First-principles data

According to WC, Co2PtSi6 (P-3m1) has a density of states N(E) averaged over approximately EF ± 0.2 eV of 0.248 states/eV per atom.